We ran DFT-LDA on Mg2HgZnSeTe3 in Cm (remark: doubtful: it includes the strain energy of another functional's geometry) and found that its excess enthalpy over a mechanical mixture of Cm Mg3ZnSeTe3 and Cm Hg3ZnSeTe3 is 19.43 meV atom⁻¹.